Relaxed structures from a DFT study of randomly placed W atoms on Al sites in Al3Sc (Pm-3m); 5.8 per 100 lattice sites, or 8% of the Al sites

They can include metastable forms, forms that only their symmetry keeps from distorting, and reference structures, such as a clean host or a free molecule. Many lattices were held, and may come from another functional. Learned potentials proposed many of the starting structures, and made any amorphous part.

A periodic cell (144 Al, 52 Sc and 12 W atoms), relaxed in PBEsol with the lattice free:
208
Lattice="0.0166 8.1549 -12.2356 0.0115 12.2473 8.167 16.3001 0.0208 -0.0081" pbc="T T T"
Al 14.303 8.137 -10.207
Al 2.073 8.177 -10.21
Al 6.123 8.24 -10.157
Al 10.187 8.181 -10.209
Al 0.04 10.176 -10.211
Al 4.161 10.17 -10.151
Al 12.241 10.201 -10.222
Al 8.074 10.19 -10.121
Al 2.052 6.072 -8.233
Al 6.121 6.113 -8.192
Sc 0.03 8.148 -8.158
Sc 4.076 8.15 -8.155
Sc 12.253 8.18 -8.183
Al 14.291 10.203 -8.165
Sc 0.028 12.222 -8.16
Sc 4.076 12.24 -8.158
Sc 12.234 12.223 -8.17
Al 10.25 6.138 -8.071
Al 14.246 6.141 -8.081
Sc 8.162 8.141 -8.149
Al 2.045 10.187 -8.147
W 6.127 10.185 -8.133
Al 10.207 10.184 -8.133
Sc 8.184 12.246 -8.14
Al 14.285 14.304 -8.107
Al 4.183 10.209 -6.155
Al 6.133 12.172 -6.169
Al 4.139 14.274 -6.154
Al 2.064 16.298 -6.16
Al 2.045 4.08 -6.1
Al 10.25 4.196 -6.116
Al 14.239 4.202 -6.114
Al 0.076 6.131 -6.109
W 12.242 6.14 -6.115
Al 4.095 6.161 -6.09
Al 8.109 6.157 -6.105
Al 10.246 8.093 -6.105
Al 14.233 8.087 -6.119
Al 2.067 8.174 -6.101
Al 6.125 8.259 -6.149
Al 8.08 10.2 -6.148
Al 12.266 10.218 -6.121
Al 16.29 10.215 -6.129
Al 2.049 12.25 -6.11
Al 10.201 12.25 -6.111
Al 14.276 12.325 -6.079
Al 8.113 14.279 -6.106
Al 12.322 14.307 -6.074
Al 16.231 14.326 -6.096
Al 6.151 16.325 -6.116
Al 10.184 16.34 -6.128
W 14.263 16.273 -6.092
Al 14.242 6.154 -4.152
W 14.277 14.407 -4.159
Sc 4.123 16.351 -4.16
Sc 0.029 4.094 -4.074
Sc 4.1 4.076 -4.124
Sc 8.141 4.12 -4.143
Sc 12.25 4.104 -4.06
Al 10.239 6.135 -4.137
Sc 0.04 8.171 -4.07
Sc 4.097 8.187 -4.055
Sc 12.236 8.178 -4.061
Al 2.061 10.219 -4.066
Al 10.185 10.203 -4.098
Al 14.277 10.204 -4.106
Sc 12.22 12.244 -4.091
Sc 4.085 12.257 -4.096
Sc 8.165 12.252 -4.06
Sc 16.314 12.256 -4.101
Al 10.181 14.293 -4.088
Sc 0.074 16.323 -4.087
Sc 8.181 16.349 -4.078
Sc 12.181 16.368 -4.071
Al 14.288 18.313 -4.144
Al 6.136 18.381 -4.064
Al 10.208 18.407 -4.132
Sc 0.037 20.375 -4.071
Sc 4.094 20.378 -4.088
Al 2.087 6.088 -3.968
Al 6.112 6.103 -3.993
Sc 8.147 8.184 -4.042
Al 6.123 10.226 -4.049
Al 2.107 14.32 -4.03
Al 6.087 14.301 -4.009
Al 2.071 18.313 -4.013
W 8.027 2.2 -2.053
Al 14.289 12.352 -2.103
Al 12.299 14.308 -2.096
Al 16.31 14.363 -2.107
Al 14.29 16.277 -2.08
Al 12.272 18.385 -2.057
Al 0.087 2.082 -2.033
Al 4.05 2.097 -2.044
Al 12.242 2.07 -2.026
W 6.175 3.987 -2.025
Al 10.136 4.039 -2.048
W 2.097 4.076 -2.035
Al 14.276 4.122 -2.041
Al 4.095 6.028 -2.021
Al 0.117 6.073 -2.034
Al 8.055 6.089 -2.022
Al 12.217 6.134 -2.02
Al 2.07 8.164 -2.039
Al 6.119 8.171 -2.032
Al 10.198 8.162 -2.03
Al 14.296 8.164 -2.044
Al 4.099 10.227 -2.018
Al 8.145 10.239 -2.005
Al 12.252 10.231 -2.031
Al 16.307 10.243 -2.041
Al 2.086 12.336 -2.038
Al 6.064 12.336 -2.024
Al 10.217 12.27 -2.018
Al 8.166 14.315 -2.033
W 3.984 14.422 -2.041
W 2.188 16.203 -2.024
Al 6.085 16.261 -2.036
Al 10.205 16.348 -2.02
Al 0.082 18.293 -2.026
Al 4.046 18.321 -2.043
Al 8.161 18.383 -2.037
Al 6.117 2.043 -0.088
Al 2.057 2.064 -0.097
Al 10.121 2.061 -0.075
Al 2.08 6.067 -0.083
Al 2.067 14.306 -0.074
Al 6.073 14.302 -0.074
Sc 12.226 0.021 -0.013
Al 14.282 2.039 -0.019
Sc 0.015 4.076 0.009
Sc 4.098 4.051 0.05
Sc 12.237 4.089 -0.003
Al 6.106 6.131 0.005
Al 10.179 6.123 0.017
Al 14.294 6.137 -0.005
Sc 12.251 8.149 -0.004
Sc 0.028 8.167 -0.018
Sc 4.073 8.178 -0.005
Sc 8.177 8.183 -0.007
Al 2.046 10.227 0.002
Sc 4.069 12.262 0.036
Sc 8.178 12.281 0.006
Sc 12.267 12.296 0.019
Sc 16.301 12.266 -0.001
Al 10.211 14.312 0.015
Al 14.302 14.321 0.027
Sc 0.025 16.312 0.042
Sc 8.179 16.347 0.009
Sc 12.251 16.342 -0.001
Sc 8.139 4.094 0.056
Al 6.132 10.185 0.086
Al 10.275 10.231 0.112
Al 14.23 10.224 0.066
Sc 4.114 16.347 0.083
Al 10.184 4.046 2.031
Al 2.053 4.063 2.044
Al 14.274 4.072 2.036
Al 12.262 6.093 2.034
Al 16.286 6.136 2.018
Al 4.178 6.171 2.025
Al 8.052 6.177 2.038
Al 2.027 8.167 2.021
W 6.126 8.169 2.021
Al 10.263 8.241 2.044
Al 4.178 10.161 2.038
Al 8.08 10.176 2.049
Al 2.035 12.226 2.04
Al 6.12 12.301 2.037
Al 8.166 14.306 2.009
Al 6.14 16.315 2.023
Al 6.111 3.97 2.132
Al 14.245 8.24 2.056
Al 16.244 10.214 2.074
Al 10.249 12.2 2.062
Al 14.252 12.179 2.088
Al 0.032 14.277 2.054
Al 4.072 14.268 2.08
Al 12.252 14.332 2.057
W 12.347 10.208 2.187
Al 6.118 6.19 3.99
Sc 0.017 8.117 4.047
Al 2.046 10.191 4.047
Al 6.116 10.172 3.983
Al 10.23 10.234 4.018
W 14.186 10.175 4.011
Al 2.044 6.114 4.06
Al 10.175 6.111 4.061
Sc 12.185 8.083 4.087
Sc 4.079 8.164 4.067
Sc 8.16 8.168 4.082
Sc 0.024 12.249 4.08
Sc 4.063 12.223 4.082
Sc 8.135 12.284 4.063
Sc 12.224 12.335 4.117
Al 10.138 14.338 4.125
Al 14.31 14.342 4.09
Al 2.075 14.322 4.206
Al 6.126 14.314 4.168
Al 16.148 10.154 6.044
Al 4.11 10.219 6.094
Al 8.133 10.227 6.098
Al 12.377 10.171 6.079
Al 2.038 12.186 6.129
Al 14.274 12.201 6.073
Al 6.142 12.329 6.111
Al 10.128 12.344 6.113
Sc 8.14 12.256 8.159

A periodic cell (144 Al, 52 Sc and 12 W atoms), relaxed in PBEsol with the lattice free:
208
Lattice="-12.2239 -8.1485 -4.0909 -8.1541 4.0888 12.258 -4.0763 12.211 -8.1531" pbc="T T T"
Al -14.255 4.044 -10.216
Al -12.236 6.092 -10.191
Al -14.236 2.044 -8.152
Sc -16.275 4.088 -8.175
Sc -12.157 8.117 -8.182
Sc -8.157 8.134 -8.166
Al -6.126 10.186 -8.174
Sc -12.215 4.061 -8.145
Al -10.181 6.074 -8.129
Al -14.256 6.168 -8.092
Al -16.396 2.048 -6.175
Al -18.332 3.997 -6.168
W -14.271 8.266 -6.221
Al -12.193 -2.018 -6.094
Al -14.304 0.006 -6.117
Al -12.14 1.993 -6.085
Al -8.224 1.961 -6.13
Al -14.263 4.061 -6.121
Al -10.194 4.061 -6.091
Al -8.13 6.11 -6.109
Al -16.232 6.16 -6.133
Al -12.301 6.162 -6.112
Al -10.153 8.17 -6.122
Al -6.106 8.226 -6.071
Al -8.069 10.184 -6.068
Al -4.16 10.192 -6.071
Al -6.112 12.136 -6.067
W -10.218 -0.132 -5.994
W -10.198 -1.928 -4.189
Sc -12.255 -4.079 -4.11
Al -14.293 -2.035 -4.075
Sc -16.317 0.009 -4.065
Sc -12.311 0.023 -4.057
Sc -8.081 -0.014 -4.133
Al -18.343 2.056 -4.055
Al -14.288 2.063 -4.091
Sc -16.302 4.092 -4.076
Sc -12.233 4.075 -4.065
Sc -8.127 4.074 -4.093
Sc -4.075 4.091 -4.071
Al -18.325 6.115 -4.105
Al -10.186 6.09 -4.08
Al -6.1 6.1 -4.073
Al -14.26 6.184 -4.136
Sc -12.193 8.148 -4.066
Sc -8.157 8.14 -4.07
Sc -4.061 8.148 -4.078
Sc -16.313 8.159 -4.108
Al -14.31 10.157 -4.06
Al -10.206 10.18 -4.055
W -6.118 10.189 -4.077
Sc -8.169 12.231 -4.062
Al -10.117 1.948 -4.048
Al -6.118 2.013 -4.045
Al -12.189 -6.103 -2.083
Al -14.274 -4.044 -2.066
Al -10.171 -3.95 -2.091
Al -12.112 -2.012 -2.053
Al -8.179 -1.977 -2.054
Al -10.122 3.979 -2.054
Al -14.27 4.104 -2.05
Al -6.114 8.257 -2.078
Al -8.055 10.189 -2.075
Al -16.336 -2.032 -2.034
Al -10.12 -0.055 -2.027
Al -14.281 -0.011 -2.019
W -6.223 0.114 -2.025
W -8.017 1.914 -2.041
Al -12.213 2.027 -2.034
Al -4.122 2.007 -2.05
Al -16.323 2.059 -2.035
Al -6.149 4.013 -2.029
Al -2.045 4.092 -2.029
Al -18.335 4.16 -1.984
Al -20.259 6.135 -1.985
Al -16.394 6.131 -1.989
Al -12.214 6.105 -2.044
Al -8.135 6.118 -2.023
Al -4.095 6.129 -2.032
Al -18.334 8.174 -1.961
Al -14.322 8.195 -2.03
Al -10.178 8.16 -2.025
Al -12.304 10.216 -2.022
W -16.219 10.315 -2.024
Al -10.182 12.204 -2.005
Al -8.155 14.245 -2.021
Sc -12.293 -4.084 -0.057
Al -6.1 -1.988 -0.068
Al -10.127 2.006 -0.093
Al -18.332 10.19 -0.104
Al -14.269 -6.104 0
Sc -16.317 -4.075 -0.006
Al -14.298 -2.028 -0.021
Sc -16.327 0.01 0.012
Sc -12.255 -0.005 0.008
Sc -4.067 0.024 0.009
Al -14.271 2.037 0.001
Al -6.136 2.013 -0.048
Al -2.046 2.045 -0.003
Al -18.354 2.05 0.018
Sc -20.398 4.087 0.005
Sc -16.284 4.066 0.005
Sc -12.216 4.074 0.001
Sc -8.141 4.074 0.034
Sc -4.081 4.088 0.01
Al -22.432 6.133 -0.007
W -18.324 6.108 0.008
Al -14.252 6.117 0.004
Al -10.176 6.093 -0.004
Al -6.121 6.117 -0.009
Sc -20.372 8.145 0.027
Sc -16.285 8.147 0.04
Sc -12.205 8.13 0.014
Sc -8.155 8.159 0.022
Al -14.287 10.201 -0.039
Al -10.188 10.186 -0.008
Sc -12.217 12.204 0.043
Sc -8.146 12.233 0.027
Al -10.196 14.263 0.038
W -10.18 -2.183 0.06
Sc -8.141 -0.03 0.071
Al -14.286 -4.026 2.034
Al -12.167 -2.07 1.969
Al -8.214 -2.082 2.022
Al -16.32 -2.037 2.026
Al -10.201 -0.079 1.969
Al -14.276 -0.034 2.035
Al -12.196 2.034 2.022
Al -4.082 2.037 2.036
Al -10.184 4.062 2.048
Al -18.345 4.157 2.009
Al -20.272 6.113 2.019
Al -16.394 6.102 2.026
Al -18.33 8.064 2.022
Al -18.35 12.207 2.049
Al -12.239 14.272 2.049
Al -18.343 -0.017 2.06
Al -6.109 -0.023 2.07
Al -20.443 2.014 2.062
Al -8.18 2.023 2.078
Al -16.331 2.051 2.056
Al -22.413 4.148 2.053
Al -14.274 4.084 2.051
Al -6.122 4.058 2.051
Al -12.203 6.105 2.057
Al -8.172 6.106 2.065
Al -14.27 8.142 2.057
Al -10.188 8.145 2.051
Al -6.125 8.149 2.055
Al -16.309 10.162 2.089
Al -12.219 10.189 2.06
Al -8.159 10.209 2.064
Al -14.264 12.223 2.086
Al -10.188 12.236 2.061
Sc -12.264 0.028 4.014
Sc -16.296 -4.075 4.055
Sc -20.38 0.005 4.089
Sc -16.302 0.005 4.062
Sc -8.152 -0.013 4.083
Al -14.271 2.031 4.126
Al -6.138 2.035 4.124
Al -18.358 2.088 4.148
Sc -20.406 4.082 4.112
Sc -16.287 4.054 4.103
Sc -12.222 4.065 4.068
Sc -8.166 4.058 4.099
Al -14.267 6.106 4.099
Al -6.139 6.107 4.102
Sc -16.296 8.147 4.122
Sc -12.251 8.154 4.086
Sc -8.142 8.157 4.092
Al -14.253 10.209 4.141
Sc -12.226 12.249 4.095
Al -18.296 -2.025 4.168
Al -14.264 -2.039 4.19
Al -10.202 1.973 4.171
Al -18.336 6.044 4.195
Al -10.194 6.158 4.174
Al -10.194 10.151 4.183
Al -18.272 -3.998 6.113
Al -20.39 -2.019 6.107
W -16.253 -2.023 6.118
Al -14.274 -0.075 6.117
W -10.322 -0.129 6.113
Al -12.163 1.983 6.138
Al -8.238 1.965 6.141
Al -14.22 4.087 6.103
Al -10.203 4.05 6.128
Al -6.152 4.09 6.144
Al -12.14 6.168 6.13
Al -8.253 6.153 6.135
Al -14.274 8.132 6.147
W -10.187 8.167 6.135
Al -12.155 10.164 6.128
Al -18.283 -0.014 6.17
Al -16.366 2.07 6.15
Al -18.284 -2.027 8.062
Al -10.2 1.984 8.109
Al -10.202 6.172 8.1
Al -10.185 10.159 8.105
Sc -16.286 0.015 8.155
Sc -12.242 0.02 8.246
Al -14.246 2.09 8.218
Sc -12.226 4.099 8.156
Sc -8.163 4.076 8.172
Al -12.271 2.119 10.218
Al -10.195 4.093 10.196
Sc -8.156 4.1 12.234

A periodic cell (144 Al, 52 Sc and 12 W atoms), relaxed in PBEsol with the lattice free:
208
Lattice="-4.0699 12.2722 0 -0.0027 -0.001 -16.2738 -16.2859 -4.0928 -0.0029" pbc="T T T"
Al -14.24 -2.058 -16.262
Al -10.202 -2.036 -16.262
Sc -16.275 -0.053 -16.274
Al -10.21 6.156 -16.272
Sc -16.284 8.203 -16.265
Sc -16.278 4.078 -16.221
Al -10.142 10.243 -16.191
Al -6.138 10.23 -16.213
Al -16.272 2.014 -14.287
Al -8.134 2.033 -14.263
Al -12.255 2.053 -14.262
Al -10.192 4.097 -14.258
Al -6.116 4.066 -14.264
Al -2.032 4.052 -14.253
Al -8.146 6.128 -14.258
Al -4.052 6.121 -14.25
Al -12.232 6.158 -14.251
Al -6.149 8.256 -14.256
Al -4.013 10.211 -14.255
Al -16.216 -2.078 -14.192
Al -12.29 -2.04 -14.179
Al -8.172 -2.036 -14.231
Al -14.23 -0.066 -14.208
Al -6.066 -0.083 -14.246
Al -2.068 -0.073 -14.248
Al -10.195 -0.014 -14.24
Al -4.06 2.038 -14.237
Al -18.324 4.037 -14.22
Al -14.24 4.091 -14.218
Al -16.302 6.146 -14.25
Al -18.312 8.235 -14.192
Al -14.271 8.197 -14.23
Al -10.137 8.278 -14.246
W -8.137 10.203 -14.231
Sc -16.274 0.041 -12.275
Al -10.137 10.231 -12.296
Al -6.148 10.208 -12.285
Sc -8.154 0.006 -12.204
Sc -4.068 0.014 -12.183
Sc -12.206 0.08 -12.228
Al -6.114 2.032 -12.223
Al -10.176 2.056 -12.203
Sc -16.29 4.067 -12.22
Sc -12.203 4.114 -12.201
Sc -8.15 4.083 -12.233
Sc -4.083 4.084 -12.229
Al -18.329 6.066 -12.156
Al -14.249 6.128 -12.165
Al -6.107 6.12 -12.242
Al -10.179 6.153 -12.236
Sc -16.3 8.105 -12.207
Sc -4.08 8.138 -12.206
Sc -12.233 8.18 -12.206
Sc -8.135 8.161 -12.194
Sc -4.057 12.187 -12.21
W -14.232 -2.046 -12.081
Al -10.264 -2.042 -12.113
Al -18.294 2.007 -12.097
Al -1.953 2.044 -12.109
Al -14.284 2.075 -12.127
W -16.056 -1.988 -10.267
W -12.436 -2.028 -10.245
Al -8.134 -2.035 -10.182
Al -10.249 -0.076 -10.17
Al -6.111 -0.013 -10.171
Al -14.263 0.073 -10.203
Al -1.954 0.068 -10.179
W -16.25 2.008 -10.171
Al -8.121 2.044 -10.177
Al -12.221 2.083 -10.163
Al -4.089 2.056 -10.183
Al -18.28 3.949 -10.171
Al -14.291 3.991 -10.156
Al -10.178 4.13 -10.183
Al -1.923 4.088 -10.183
Al -16.301 6.096 -10.166
Al -12.222 6.148 -10.168
Al -18.334 8.192 -10.172
Al -10.184 8.19 -10.193
Al -14.329 8.275 -10.17
Al -8.13 10.227 -10.151
Al -4.094 10.154 -10.173
Al -6.121 4.15 -10.135
Al -8.097 6.122 -10.117
Al -4.152 6.11 -10.122
Al -6.103 8.092 -10.113
Al -10.268 -2.042 -8.199
Al -18.238 2.021 -8.215
Al -1.936 2.043 -8.235
Sc -4.006 4.071 -8.152
Al -18.333 6.104 -8.17
Al -14.242 6.137 -8.161
Sc -12.25 8.202 -8.16
Al -14.241 -1.965 -8.086
Sc -16.239 0.004 -8.088
Sc -12.223 0.029 -8.113
Sc -8.156 0.004 -8.147
Sc -4.051 0.017 -8.146
Al -14.299 1.989 -8.139
Al -10.196 2.034 -8.126
Al -6.113 2.097 -8.071
Sc -16.275 4.076 -8.114
Sc -12.208 4.109 -8.145
Sc -8.222 4.063 -8.15
Sc -20.336 8.147 -8.138
Sc -16.317 8.153 -8.13
Sc -8.151 8.189 -8.129
Sc -4.056 8.156 -8.128
Al -6.109 10.236 -8.109
W -6.131 6.023 -8.025
Al -10.207 6.208 -8.034
Al -10.181 10.19 -8.048
W -6.117 4.237 -6.22
Al -16.182 -2.026 -6.092
Al -12.319 -1.988 -6.103
W -14.249 0.008 -6.055
Al -10.163 -0.009 -6.109
Al -6.117 0.034 -6.111
Al -2.02 0.046 -6.107
Al -16.182 1.984 -6.066
Al -12.334 2.011 -6.092
Al -8.063 2.101 -6.092
Al -4.152 2.097 -6.116
Al -18.329 4.027 -6.128
Al -14.231 4.115 -6.135
Al -10.227 4.09 -6.093
Al -2.012 4.087 -6.085
Al -4.108 6.106 -6.123
Al -16.288 6.153 -6.107
Al -12.168 6.206 -6.096
Al -8.16 6.175 -6.132
Al -6.097 8.108 -6.127
Al -18.322 8.166 -6.102
Al -14.277 8.219 -6.118
W -10.179 8.178 -6.094
Al -12.139 10.198 -6.117
Al -8.209 10.182 -6.099
Al -4.069 10.212 -6.091
Al -10.188 6.206 -4.154
Al -14.24 -2.018 -4.13
Al -10.181 -2.032 -4.096
Sc -12.198 0.004 -4.057
Sc -8.161 0.016 -4.07
Sc -4.068 -0.002 -4.089
Al -10.209 2.061 -4.079
Al -6.063 2.117 -4.072
Sc -16.284 4.095 -4.147
Sc -12.236 4.11 -4.074
Sc -8.175 4.107 -4.063
Sc -4.047 4.11 -4.066
Al -6.108 6.091 -4.101
Sc -20.343 8.155 -4.065
Sc -16.277 8.201 -4.088
Sc -12.239 8.21 -4.051
Sc -4.049 8.187 -4.06
Al -10.191 10.202 -4.146
Al -6.09 10.238 -4.052
Sc -16.295 -0.038 -4.04
Al -14.272 2.043 -4.041
Al -2.083 2.018 -4.003
Al -18.286 2.068 -3.977
Al -18.287 6.095 -3.978
Al -14.271 6.109 -3.994
Sc -8.143 8.194 -4.031
W -4.083 2.037 -2.059
W -14.316 4.093 -2.059
Al -16.252 -2.08 -2.036
Al -12.222 -2.046 -2.038
Al -8.122 -2.015 -2.036
Al -14.256 -0.008 -2.02
Al -10.193 0.018 -2.035
Al -6.077 0.094 -2.046
Al -2.072 0.062 -2.024
Al -16.261 2.123 -2.046
Al -12.332 2.112 -2.047
Al -8.15 2.058 -2.046
Al -6.05 3.999 -2.038
Al -2.076 3.96 -2.024
W -18.248 4.08 -2.043
Al -10.185 4.117 -2.046
Al -16.275 6.054 -2.045
Al -12.313 6.091 -2.047
Al -8.136 6.132 -2.05
Al -3.974 6.202 -2.044
Al -18.294 8.181 -2.038
Al -14.276 8.201 -2.036
Al -10.204 8.192 -2.012
Al -6.1 8.198 -2.023
Al -8.168 10.229 -2.044
Al -3.96 10.174 -2.025
Al -6.069 2.031 -0.076
Al -2.077 2.008 -0.07
Al -18.277 2.055 -0.134
Al -14.272 2.078 -0.103
Al -18.279 6.09 -0.103
Al -14.279 6.098 -0.108
Sc -12.228 0.006 -0.009
Sc -8.168 0.006 -0.005
Sc -4.073 -0.007 0
Al -10.209 2.058 -0.029
Sc -12.239 4.105 -0.003
Sc -8.155 4.097 -0.018
Sc -4.057 4.085 -0.001
Al -6.091 6.134 -0.024
Sc -20.317 8.169 -0.006
Sc -12.246 8.198 0
Sc -8.149 8.169 -0.028
Sc -4.035 8.172 0
